DFT results

compound	method	remark	segregation energy from the same defect in bulk NiSi (negative if bound) [eV]
interstitial B diffusion along the (011) twin boundary in MnP-type NiSi	r²SCAN	not checked against measurements	-0.50